1. zinc-blende boron arsenide, Mn incorporated on the B sublattice (Mn(B)): DFT-r2SCAN shortest Mn–As bond length, q = +1 2.29 Å, off-center displacement of Mn (charge state +1) 0.03 Å, shortest Mn–As bond length, q = 0 2.29 Å, off-center displacement of Mn (charge state 0) 0.01 Å, shortest Mn–As bond length, q = -1 2.27 Å, off-center displacement of Mn (charge state -1) 0.06 Å